DFT results

When Ir<sub>2</sub>ZnAl (No. 123) (element: Zn) is calculated with PBEsol, harmonic, the PBEsol rms displacement of Zn along one axis at 298 K is 0.066 Å.